DFT results

- cubic Laves phase HfZn2: r2SCAN+rVV10 largest site-resolved magnetic moment 0.60 μB, net magnetization 0.25 T, absolute value of the spin polarization at EF 5 %, ferromagnetic stabilization energy relative to the lowest competing magnetic order 39 meV per magnetic atom
- NaTaCl6 in P4_2/mcm: r²SCAN magnetic moment 0.00 μB per atom
- Rb2NaAlSb2 in Ibam: r2SCAN+rVV10 average volume per atom 34.0 Å^3/atom
- Aurivillius-phase BaBi2Ta2O9 in I4/mmm: HSE06 calculated Eg^dir 3.89 eV
- TlSb(BO3)2 in R-3: PBEsol magnetic moment 0.00 μB per atom
- CaHgPb2 in P4/mmm: r2SCAN, for the best-conducting or the mean polarisation lowest plasmon energy for the electric field along the most conductive direction or averaged over directions 12.07 eV
- HgAlF4 in C2/m: r2SCAN, on the structure from HSE06 r2SCAN electronic dielectric constant ε∞ 2.40
- Sm3BiO7 in Amm2: r²SCAN ion-clamped dielectric constant 4.55, frequency of the lowest Γ-point optical mode 44 cm⁻¹, highest optical phonon frequency for q → 0 including the nonanalytic term 730 cm⁻¹, mean polar phonon frequency 73 cm⁻¹